Relaxed structures from a DFT study of the etch step (*Si)2SiCl2 + Br(g) → (*Si)SiBrCl2 + *Si• (Br• breaking the Si-Si back bond; once the site has reacted with 1 Cl2) on Si(100)-(2×1), with one Cl on each dimer atom

They can include metastable forms and reference structures, such as a clean host or a free molecule. Learned potentials proposed many of the starting structures, and made any amorphous part.

A slab (BrCl10H16Si56, net moment 1 μB), relaxed in r2SCAN+rVV10 with the first 32 atoms held:
83
Lattice="10.8715 0 0 0 10.8715 0 0 0 27.5" pbc="T T F"
H 0.805 0.805 6.004
H 6.24 0.804 6
H 1.913 1.913 6.004
H 7.35 1.914 6
H 3.523 3.523 6.004
H 8.958 3.522 6
H 4.63 4.63 6.004
H 10.068 4.632 6
H 0.804 6.24 6
H 6.241 6.241 6.004
H 1.914 7.35 6
H 7.348 7.348 6.004
H 3.522 8.958 6
H 8.959 8.959 6.004
H 4.632 10.068 6
H 10.066 10.066 6.004
Si 0 0 6.927
Si 5.436 0 6.927
Si 2.718 2.718 6.927
Si 8.154 2.718 6.927
Si 0 5.436 6.927
Si 5.436 5.436 6.927
Si 2.718 8.154 6.927
Si 8.154 8.154 6.927
Si 4.077 1.359 8.286
Si 9.513 1.359 8.286
Si 1.359 4.077 8.286
Si 6.795 4.077 8.286
Si 4.077 6.795 8.286
Si 9.513 6.795 8.286
Si 1.359 9.513 8.286
Si 6.795 9.513 8.286
Si 2.721 0.008 9.626
Si 8.13 0.025 9.636
Si 5.461 2.705 9.641
Si 2.693 5.446 9.642
Si 0.022 8.128 9.637
Si 5.43 8.151 9.627
Si 10.852 2.741 9.668
Si 8.179 5.41 9.664
Si 4.076 4.072 10.932
Si 9.511 9.512 10.906
Si 1.369 1.371 10.969
Si 6.787 6.78 10.956
Si 4.073 9.519 10.979
Si 6.812 1.384 11.068
Si 9.517 4.078 11.124
Si 1.341 6.769 11.067
Si 10.816 0.028 12.247
Si 8.204 8.12 12.239
Si 2.805 2.68 12.306
Si 5.355 5.469 12.286
Si 2.673 8.228 12.353
Si 5.478 10.803 12.362
Si 8.103 2.76 12.533
Si 0.059 5.392 12.541
Si 4.048 1.209 13.693
Si 4.106 6.943 13.653
Si 1.217 9.536 13.66
Si 6.926 9.478 13.652
Si 9.58 1.35 13.772
Si 1.575 3.98 13.812
Si 6.588 4.173 13.791
Si 9.442 6.804 13.764
Si 2.194 0.358 14.91
Si 5.941 7.78 14.896
Si 10.323 8.645 14.938
Si 8.68 10.377 14.93
Si 0.576 2.174 14.978
Si 7.575 5.98 14.966
Si 5.259 2.654 15.094
Si 2.94 5.514 15.07
Cl 1.468 6.125 16.334
Cl 6.768 2.162 16.367
Cl 4.557 5.395 16.423
Cl 3.638 2.606 16.487
Cl 5.485 8.517 16.761
Cl 2.578 10.454 16.776
Cl 0.072 2.599 16.925
Cl 8.092 5.569 16.914
Cl 8.304 10.548 16.945
Cl 10.618 8.449 16.965
Br 3.309 3.39 19.269

A slab (BrCl10H16Si56, net moment 1 μB), relaxed in r2SCAN+rVV10 with the first 32 atoms held:
83
Lattice="10.8715 0 0 0 10.8715 0 0 0 27.5" pbc="T T F"
H 0.805 0.805 6.004
H 6.24 0.804 6
H 1.913 1.913 6.004
H 7.35 1.914 6
H 3.523 3.523 6.004
H 8.958 3.522 6
H 4.63 4.63 6.004
H 10.068 4.632 6
H 0.804 6.24 6
H 6.241 6.241 6.004
H 1.914 7.35 6
H 7.348 7.348 6.004
H 3.522 8.958 6
H 8.959 8.959 6.004
H 4.632 10.068 6
H 10.066 10.066 6.004
Si 0 0 6.927
Si 5.436 0 6.927
Si 2.718 2.718 6.927
Si 8.154 2.718 6.927
Si 0 5.436 6.927
Si 5.436 5.436 6.927
Si 2.718 8.154 6.927
Si 8.154 8.154 6.927
Si 4.077 1.359 8.286
Si 9.513 1.359 8.286
Si 1.359 4.077 8.286
Si 6.795 4.077 8.286
Si 4.077 6.795 8.286
Si 9.513 6.795 8.286
Si 1.359 9.513 8.286
Si 6.795 9.513 8.286
Si 2.722 0.008 9.626
Si 8.131 0.024 9.636
Si 5.461 2.705 9.641
Si 2.693 5.446 9.642
Si 0.022 8.128 9.637
Si 5.43 8.15 9.628
Si 10.851 2.741 9.667
Si 8.178 5.41 9.665
Si 4.076 4.073 10.932
Si 9.511 9.512 10.905
Si 1.368 1.371 10.967
Si 6.786 6.779 10.958
Si 4.074 9.518 10.979
Si 6.812 1.384 11.068
Si 9.517 4.078 11.124
Si 1.342 6.769 11.066
Si 10.816 0.028 12.245
Si 8.204 8.121 12.24
Si 2.802 2.682 12.303
Si 5.353 5.469 12.29
Si 2.674 8.228 12.353
Si 5.479 10.802 12.362
Si 8.103 2.759 12.533
Si 0.06 5.392 12.54
Si 4.045 1.209 13.687
Si 4.106 6.945 13.658
Si 1.217 9.536 13.657
Si 6.928 9.479 13.656
Si 9.58 1.349 13.77
Si 1.575 3.982 13.812
Si 6.589 4.171 13.793
Si 9.443 6.804 13.763
Si 2.194 0.358 14.908
Si 5.945 7.779 14.898
Si 10.327 8.643 14.937
Si 8.684 10.377 14.932
Si 0.575 2.174 14.976
Si 7.578 5.979 14.965
Si 5.251 2.653 15.088
Si 2.942 5.512 15.075
Cl 1.472 6.105 16.348
Cl 6.738 2.133 16.374
Cl 4.568 5.394 16.418
Cl 3.61 2.622 16.467
Cl 5.499 8.515 16.767
Cl 2.588 10.453 16.771
Cl 0.069 2.596 16.923
Cl 8.101 5.562 16.911
Cl 8.322 10.553 16.949
Cl 10.631 8.447 16.962
Br 3.327 3.338 19.259

A slab (BrCl10H16Si56, net moment 1 μB), relaxed in r2SCAN+rVV10 with the first 32 atoms held:
83
Lattice="10.8715 0 0 0 10.8715 0 0 0 27.5" pbc="T T F"
H 0.805 0.805 6.004
H 6.24 0.804 6
H 1.913 1.913 6.004
H 7.35 1.914 6
H 3.523 3.523 6.004
H 8.958 3.522 6
H 4.63 4.63 6.004
H 10.068 4.632 6
H 0.804 6.24 6
H 6.241 6.241 6.004
H 1.914 7.35 6
H 7.348 7.348 6.004
H 3.522 8.958 6
H 8.959 8.959 6.004
H 4.632 10.068 6
H 10.066 10.066 6.004
Si 0 0 6.927
Si 5.436 0 6.927
Si 2.718 2.718 6.927
Si 8.154 2.718 6.927
Si 0 5.436 6.927
Si 5.436 5.436 6.927
Si 2.718 8.154 6.927
Si 8.154 8.154 6.927
Si 4.077 1.359 8.286
Si 9.513 1.359 8.286
Si 1.359 4.077 8.286
Si 6.795 4.077 8.286
Si 4.077 6.795 8.286
Si 9.513 6.795 8.286
Si 1.359 9.513 8.286
Si 6.795 9.513 8.286
Si 8.145 0.016 9.639
Si 5.451 2.716 9.641
Si 10.857 2.732 9.64
Si 0.045 8.13 9.637
Si 5.417 8.146 9.644
Si 2.744 10.837 9.639
Si 8.129 5.436 9.652
Si 2.697 5.474 9.651
Si 1.377 1.35 10.923
Si 4.084 4.109 10.939
Si 9.546 9.51 10.909
Si 6.786 1.358 11.042
Si 9.496 4.092 11.02
Si 6.739 6.782 11.01
Si 1.397 6.835 11.102
Si 4.062 9.455 11.054
Si 2.75 2.724 12.225
Si 8.187 8.158 12.229
Si 0.034 10.853 12.257
Si 8.147 2.732 12.41
Si 5.341 5.439 12.407
Si 10.854 5.461 12.387
Si 5.448 10.798 12.378
Si 2.74 8.183 12.587
Si 4.021 1.3 13.608
Si 9.578 1.328 13.641
Si 1.359 4.017 13.563
Si 6.763 4.13 13.728
Si 9.481 6.855 13.698
Si 6.939 9.509 13.679
Si 1.303 9.614 13.845
Si 4.172 6.841 13.98
Si 0.441 2.314 14.833
Si 2.166 0.659 14.94
Si 5.296 2.729 14.904
Si 7.721 5.912 14.932
Si 10.319 8.665 14.946
Si 8.72 10.438 14.905
Si 6.158 7.742 14.96
Cl 3.627 3.677 15.686
Si 3.216 6.476 16.136
Cl 1.354 5.646 16.347
Cl 6.189 1.884 16.52
Br 2.909 8.6 16.647
Cl 10.711 2.796 16.741
Cl 8.61 0.04 16.904
Cl 8.183 5.357 16.857
Cl 6.268 8.446 16.9
Cl 2.606 0.72 16.965
Cl 10.413 8.232 16.954
Cl 4.406 5.851 17.687

A slab (BrCl10H16Si56, net moment 1 μB), relaxed in r2SCAN+rVV10 with the first 32 atoms held:
83
Lattice="10.8715 0 0 0 10.8715 0 0 0 27.5" pbc="T T F"
H 0.805 0.805 6.004
H 6.24 0.804 6
H 1.913 1.913 6.004
H 7.35 1.914 6
H 3.523 3.523 6.004
H 8.958 3.522 6
H 4.63 4.63 6.004
H 10.068 4.632 6
H 0.804 6.24 6
H 6.241 6.241 6.004
H 7.348 7.348 6.004
H 1.914 7.35 6
H 3.522 8.958 6
H 8.959 8.959 6.004
H 4.632 10.068 6
H 10.066 10.066 6.004
Si 0 0 6.927
Si 5.436 0 6.927
Si 2.718 2.718 6.927
Si 8.154 2.718 6.927
Si 0 5.436 6.927
Si 5.436 5.436 6.927
Si 2.718 8.154 6.927
Si 8.154 8.154 6.927
Si 4.077 1.359 8.286
Si 9.513 1.359 8.286
Si 1.359 4.077 8.286
Si 6.795 4.077 8.286
Si 4.077 6.795 8.286
Si 9.513 6.795 8.286
Si 1.359 9.513 8.286
Si 6.795 9.513 8.286
Si 8.144 0.017 9.638
Si 5.451 2.716 9.642
Si 10.856 2.735 9.642
Si 0.046 8.127 9.637
Si 5.419 8.147 9.644
Si 2.742 10.841 9.637
Si 8.131 5.435 9.652
Si 2.697 5.471 9.651
Si 1.378 1.356 10.924
Si 4.08 4.105 10.942
Si 9.545 9.507 10.904
Si 6.79 1.364 11.043
Si 9.498 4.096 11.028
Si 6.744 6.782 11.009
Si 4.062 9.46 11.047
Si 1.39 6.823 11.102
Si 2.743 2.728 12.238
Si 8.195 8.155 12.23
Si 0.03 10.857 12.246
Si 8.149 2.739 12.419
Si 5.346 5.435 12.402
Si 10.855 5.452 12.408
Si 5.449 10.804 12.372
Si 2.737 8.178 12.566
Si 4.028 1.306 13.61
Si 9.579 1.325 13.641
Si 1.361 4.013 13.601
Si 6.762 4.138 13.74
Si 9.485 6.862 13.717
Si 6.937 9.509 13.663
Si 1.302 9.61 13.814
Si 4.166 6.838 13.955
Si 0.456 2.272 14.845
Si 2.189 0.623 14.933
Si 5.293 2.739 14.917
Si 7.71 5.932 14.942
Si 6.135 7.757 14.949
Si 10.327 8.689 14.949
Si 8.706 10.439 14.899
Cl 3.639 3.675 15.738
Si 3.187 6.523 16.106
Br 1.184 5.607 16.369
Cl 6.207 1.911 16.529
Cl 2.876 8.507 16.496
Cl 10.709 2.666 16.772
Cl 8.546 0.017 16.897
Cl 2.661 0.597 16.946
Cl 8.19 5.402 16.873
Cl 6.16 8.505 16.873
Cl 10.48 8.368 16.976
Cl 4.34 5.938 17.696
